Computed values

crystal & symmetry & case & observed & method & remark & E$_{vac}$ − E$_{CBM}$ [eV] \\
\hline
Ni$_2$PtF$_8$ & C2/m, #12 & (001) surface plane, 4.2 Å thick & - & LDA+U & not the ground state & 5.75 \\
MoSSe & Pmmn, #59 & 2D sheet, 2 ML & - & LDA & - & 4.42 \\
α-cristobalite SiO2 & P41212 & (101) surface, 12.3 Å film & SiO2 (amorphous): electron affinity = 0.9 eV (300 K, approximate) & HSE06 & - & 2.11 \\
BaZnCl4 & Pbcn & (001) surface, 10.2 Å film & - & r²SCAN+D4 & - & 2.52 \\
NaTaOCl4 & C2/m & sheet, 1 layer & - & optB88-vdW & - & 5.10 \\
Ge$_6$SnSe$_8$ & R$\bar{3}$, #148 & 2D sheet, 2 ML & - & HISS & - & 4.72 \\
FrRbMnF$_6$ & F$\bar{4}$3m, #216 & (110) surface plane, 12.5 Å thick & - & HISS & - & 3.78 \\
Sn$_2$Ge$_3$C & P3m1, #156 & (11$\bar{2}$0) surface plane, 3.9 Å thick & - & PBEsol & - & 4.21 \\
MgS2 & R-3m & (11-20) surface, 9.8 Å film & - & HSE06@PBE & - & 3.53 \\
Ca$_2$MnBr$_6$ & - & neutral vacancy on the Br sublattice (V$_{\mathrm{Br}}$) (next to 3 Ca) in a sheet, 27 atoms/cell & - & MS1 & doubtful & 3.05 \\
AlSb & P42/mnm & (110) surface, 13.3 Å film & AlSb (F-43m): electron affinity = 3.6 eV (single crystal, (110) face, 300 K) & PBEsol & - & 4.35 \\
Ge$_6$TeSe$_5$ & Cm, #8 & (010) surface plane, 17.8 Å thick & - & rev-vdW-DF2 & - & 4.39 \\
Cd2ZnSe3 & P31m & (10-10) surface, 18.8 Å film & - & WC & - & 4.39 \\
paratellurite (TeO$_2$) & - & (100) surface plane, 7.3 Å thick & - & HSE06 & - & 2.27 \\
ZrNH & F-43m & (110) surface, 8.8 Å film & - & TASK & - & 1.98 \\
rutile SnO$_2$ & P4$_2$/mnm, #136 & (101) surface plane, 8.0 Å thick & SnO2 (P42/mnm): electron affinity = 4.8 eV & r2SCAN & - & 6.25 \\
Hf$_2$CN$_4$ & P$\bar{3}$m1, #164 & (10$\bar{1}$1) surface plane, 14.2 Å thick & - & HISS+SOC & - & 2.38 \\
MgZn2S2Te & Imm2 & (100) surface, 4.0 Å film & - & HSE06 & - & 2.90 \\
BiF$_3$ & Cmcm, #63 & (110) surface plane, 13.7 Å thick & - & PBEsol & - & 2.79 \\
BiRhBr6 & C2 & sheet, 1 layer & - & HISS & - & 4.36 \\
K$_2$AgAuTe$_2$ & P$\bar{6}$m2, #187 & (11$\bar{2}$0) surface plane, 9.4 Å thick & - & WC & - & 2.43 \\
GaAl3P2As2 & P3m1 & (11-20) surface, 9.8 Å film & - & HSE06 & - & 3.70 \\
CaTiF$_6$ & C2/m, #12 & (100) surface plane, 12.3 Å thick & - & HISS & - & 3.93 \\
K2MnHgCl6 & P-1 & (110) surface, 7.2 Å film & - & PBEsol & not the ground state & 3.78 \\